First-principles data

atomic P adsorbed on Al/Cu-terminated η2-CuAl(001) (axes b < c < a)
functional: rev-vdW-DF2
shortest bond from adsorbate P to surface Al: 2.46 Å
shortest bond from adsorbate P to surface Cu: 2.51 Å